DFT results

With r²SCAN+U+rVV10, we obtain for the (10-1) surface of Fe<sub>2</sub>Cr<sub>3</sub>O<sub>12</sub> (iron chromium oxide) in P2<sub>1</sub>/c a surface energy per unit area of 0.62 J/m2.
Calculations on the (310) surface of Fe3Co in P4/mmm with r²SCAN yield a surface energy per unit area of 2.78 J/m2.
Calculations on the (10-11) surface of FeGa intermetallic in P6/mmm with r²SCAN yield a surface energy per unit area of 1.89 J/m2.
Calculations on the (112) surface of K<sub>4</sub>Li<sub>3</sub>Tl<sub>2</sub>Ga<sub>3</sub>F<sub>18</sub> in Immm with r²SCAN yield a surface energy per unit area of 0.46 J/m2.
With r²SCAN+rVV10, we obtain for the (011) surface of KV<sub>3</sub>Te<sub>3</sub> (potassium vanadium telluride) in P-1 a surface energy per unit area of 0.29 J/m2.
Calculations on the (001) surface of Ba2Ac2GeSe2S in Pmma with r²SCAN yield a surface energy per unit area of 0.29 J/m2.
Calculations on the (001) surface of CsCaAs (cesium calcium arsenide) in P4/nmm with r²SCAN+rVV10 yield a surface energy per unit area of 0.22 J/m2.
Calculations on the (40-1) surface of Sr3TeS2 in C2/m with r²SCAN+rVV10 yield a surface energy per unit area of 0.65 J/m2.
With r²SCAN, we obtain for the (0001) surface of TaMoSi2N5 in P-6m2 a surface energy per unit area of 0.04 J/m2.
With r²SCAN, we obtain for the (20-23) surface of Ca<sub>2</sub>ZrO<sub>3</sub> (calcium zirconium oxide) in P6<sub>3</sub>/mmc (remark: may be polar) a surface energy per unit area of 1.24 J/m2.
With r²SCAN, we obtain for the (13-3) surface of CaMgAl<sub>2</sub>Si<sub>2</sub>N<sub>6</sub> in Pc a surface energy per unit area of 1.81 J/m2.
Calculations on the (112) surface of Sr<sub>3</sub>PtBO<sub>2</sub>N in P4/nmm with r²SCAN+rVV10 yield a surface energy per unit area of 0.99 J/m2.